First-principles data

GW (G0W0 from r2SCAN) run on HgZn₂Se₃ (space group Cc) finished: calculated Eg^dir = 1.57 eV, QP renormalization factor Z_VBM = 0.76, Z_CBM = 0.79, calculated band gap in the presence of spin-orbit coupling = 1.47 eV, calculated minimum direct band gap with spin-orbit coupling = 1.47 eV
HSE06 run on CsTi₂(PO₃F)₂(PO₄)F₂ (space group P2/c) finished: calculated Eg^dir = 4.66 eV, calculated band gap in the presence of spin-orbit coupling = 4.66 eV
HSE06 run on Li₃Tb₂YS₆ (space group C2/m) (remark: 4f levels left out) finished: calculated Eg^dir = 3.34 eV
r2SCAN+rVV10 run on C₁₂H₁₀Br₄Hg₂N₄ (space group P-1) finished: calculated Eg^dir = 2.01 eV, calculated band gap in the presence of spin-orbit coupling = 1.89 eV
HSE06 run on Tl2TcOF5 (space group Fmm2) finished: calculated Eg^dir = 1.92 eV
HSE06 run on CaSi(BO₃)₂ (space group R-3) finished: calculated Eg^dir = 7.96 eV, calculated band gap in the presence of spin-orbit coupling = 7.86 eV
GW (G0W0 from r2SCAN) run on Mg₂HgZn₂Se₅ (space group I-4m2) finished: calculated Eg^dir = 2.23 eV, QP renormalization factor Z_VBM = 0.77, Z_CBM = 0.80, calculated band gap in the presence of spin-orbit coupling = 2.14 eV, calculated minimum direct band gap with spin-orbit coupling = 2.14 eV
r2SCAN+rVV10 run on Na₂Se·5H₂O (space group Cmcm) finished: calculated Eg^dir = 3.61 eV